Crystal	Symmetry	System	Theory	Remark	Result
KS3Cl	R3m	-	PBEsol	doubtful	harmonic mean of the directional hole effective masses 2.237 m0
ordered Si0.5Ge0.5O2	P21/c	-	PBE	-	harmonic mean of the directional hole effective masses 1.332 m0
Sr2SeSO2	Cc	+1% biaxial strain parallel to (001)	PBE+D4	-	harmonic mean of the directional hole effective masses 1.639 m0; energy difference ΔE with respect to the unstrained lattice 1.295 meV atom⁻¹; mean in-plane stress σ_∥ (positive = tensile) 0.950 GPa
BaAl2TiO6	P4/mmm	-	PBEsol	-	harmonic mean of the directional hole effective masses 1.734 m0
ordered Mg0.4Zn0.6S0.2Te0.8	Cm	-	PBE	doubtful	harmonic mean of the directional hole effective masses 0.280 m0
LuGa2AlO6	R3	-	PBEsol	-	harmonic mean of the directional hole effective masses 2.674 m0; G_Hill 84.40 GPa; Hill Young's modulus E_H 220.5 GPa; c11 348.7 GPa; c12 169.0 GPa
Ag3AsO3	R3c	+2% biaxial strain in the (0001) plane	PBEsol	-	harmonic mean of the directional hole effective masses 1.168 m0; energy difference ΔE with respect to the unstrained lattice 2.934 meV atom⁻¹; mean in-plane stress σ_∥ (positive = tensile) 1.782 GPa
InPb2VO6	Amm2	on the lattice of ScPb2VO6	PBEsol	-	harmonic mean of the directional hole effective masses 0.479 m0